SevenNet-0 (machine-learned potential) predicts that MnFePt (space group Imm2) (on the lattice of MnFeNi) has a wavenumber of the lowest-lying optical phonon at the Brillouin zone centre (negative if imaginary) of 134.0 cm⁻¹.